Calculated properties

## O vacancy near the amorphous Al₂O₃/amorphous SiO₂ interface, 6.1 Å into the amorphous SiO2 from interface 1, total charge 0, reaction: among the atoms of Si-Si + H2, a step that breaks H-H and forms Si-H and Si-H
r²SCAN + harmonic transition-state theory results
remark: one path at one site in one model; a more direct path may be much lower; may include a change elsewhere in the stack; only H's modes are counted; no tunnelling; not checked against measurements
kf,H/kf,D at 125 °C: 1.7
kf,H/kf,D at 400 °C: 1.8
factor by which the reverse reaction is faster with hydrogen than with deuterium at 125 °C: 2.5
factor by which the reverse reaction is faster with hydrogen than with deuterium at 400 °C: 1.8

## C dangling bond back-bonded to three Si atoms near the interface of SiO₂ on the polar (0001) and (000-1) faces of 4H-SiC, 0.8 Å into the 4H-SiC from interface 2, the C face, (000-1), of 4H-SiC against SiO2, total charge 0, reaction: C-H + H2O → C-OH + H2
r²SCAN + harmonic transition-state theory results
remark: one path at one site in one model; only H's modes are counted, with one too many at the saddle; no tunnelling; not checked against measurements
kf,H/kf,D at 125 °C: 2.0
kf,H/kf,D at 400 °C: 1.4
factor by which the reverse reaction is faster with hydrogen than with deuterium at 125 °C: 0.8
factor by which the reverse reaction is faster with hydrogen than with deuterium at 400 °C: 1.0

## O vacancy near the amorphous SiO₂/amorphous InGaZnO₄ interface, 2.2 Å into the amorphous InGaZnO4 from interface 2, total charge +1, reaction: H in the O vacancy → the vacancy + H on a nearby anion
r²SCAN + harmonic transition-state theory results
remark: one path at one site in one model; only H's modes are counted; no tunnelling; not checked against measurements
kf,H/kf,D at 125 °C: 1.8
kf,H/kf,D at 400 °C: 1.6

## a regular O atom near the interface of amorphous Al2O3 on amorphous In3GaZn2O8, 2.0 Å into the amorphous Al2O3 from interface 1, total charge +1, reaction: O-H → H on another O, sought towards the channel's middle
r²SCAN + harmonic transition-state theory results
remark: one path at one site in one model; only H's modes are counted; no tunnelling; not checked against measurements
kf,H/kf,D at 125 °C: 3.2
kf,H/kf,D at 400 °C: 2.2
factor by which the reverse reaction is faster with hydrogen than with deuterium at 125 °C: 3.5
factor by which the reverse reaction is faster with hydrogen than with deuterium at 400 °C: 2.3

## defect-free O site near the all-amorphous interface of Al₂O₃ on InGaZn₄O₇, 1.0 Å into the amorphous InGaZn4O7 from interface 1, total charge +1, reaction: among the atoms of O-H, a step that breaks Zn-O and O-H and forms In-O and O-H
r²SCAN + harmonic transition-state theory results
remark: one path at one site in one model; a more direct path may be much lower; only H's modes are counted; no tunnelling; not checked against measurements
kf,H/kf,D at 125 °C: 3.8
kf,H/kf,D at 400 °C: 2.3

## a regular O atom near the interface of amorphous Al2O3 on ZnO(11-20), 3.1 Å into the amorphous Al2O3 from interface 1, total charge +1, reaction: O-H → H on another O, sought towards the channel's middle
r²SCAN + harmonic transition-state theory results
remark: one path at one site in one model; only H's modes are counted; no tunnelling; not checked against measurements
kf,H/kf,D at 125 °C: 3.1
kf,H/kf,D at 400 °C: 2.1
factor by which the reverse reaction is faster with hydrogen than with deuterium at 125 °C: 3.5
factor by which the reverse reaction is faster with hydrogen than with deuterium at 400 °C: 2.3

## dangling bond on an N atom bonded to two Si, near Si₃N₄/polar-Al₀.₂₅Ga₀.₇₅N interfaces, 1.8 Å into the amorphous Si3N4 from interface 2, the N face, (000-1), of Al0.25Ga0.75N against Si3N4, total charge 0, reaction: among the atoms of N• + H2, a step that breaks N-H and N-H and forms N-Si, N-H and Si-H
r²SCAN + harmonic transition-state theory results
remark: one path at one site in one model; a more direct path may be much lower; only H's modes are counted; no tunnelling; not checked against measurements
kf,H/kf,D at 125 °C: 4.0
kf,H/kf,D at 400 °C: 2.4

## defect-free O site near the all-amorphous interface of HfO₂ on InGaZnO₄, 0.9 Å into the amorphous InGaZnO4 from interface 2, total charge +1, reaction: O-H → H on another O, sought towards the channel's middle
r²SCAN + harmonic transition-state theory results
remark: one path at one site in one model; only H's modes are counted; no tunnelling; not checked against measurements
kf,H/kf,D at 125 °C: 3.5
kf,H/kf,D at 400 °C: 2.3
factor by which the reverse reaction is faster with hydrogen than with deuterium at 125 °C: 3.5
factor by which the reverse reaction is faster with hydrogen than with deuterium at 400 °C: 2.2